DFT results

| Compound | System | Method | Remark | Result |
|---|---|---|---|---|
| Cu (111), bare | bis(tert-butylimido)bis(dimethylamido)molybdenum adsorbed, 1.48 nm² supercell | transition-state theory on r2SCAN+rVV10 | - | Arrhenius parameter E_a of molecular desorption at 250 °C 1.91 eV; log10 of the desorption prefactor of the molecularly adsorbed species in s⁻¹ at 250 °C 22.7; log10 of the rate coefficient for molecular desorption in s⁻¹ at 150 °C -0.1; log10 of the rate coefficient for molecular desorption in s⁻¹ at 250 °C 4.3; log10 of the rate coefficient for molecular desorption in s⁻¹ at 350 °C 7.2; log10 of the rate coefficient for molecular desorption in s⁻¹ at 450 °C 9.3 |
| W (110), bare | methoxo(methyl)bis(methylcyclopentadienyl)hafnium adsorbed on a full inhibitor layer of butanal (bound by butanal → C4H7O* + ½ H2; 4.0 per nm²), less one molecule per cell,, 1.48 nm² supercell | transition-state theory on rev-vdW-DF2//r2SCAN+rVV10 | not checked against measurements; with estimated vibrations | Arrhenius parameter E_a of molecular desorption at 250 °C 0.83 eV; log10 of the rate coefficient for molecular desorption in s⁻¹ at 150 °C 8.8; log10 of the rate coefficient for molecular desorption in s⁻¹ at 250 °C 10.7; log10 of the rate coefficient for molecular desorption in s⁻¹ at 350 °C 12.0 |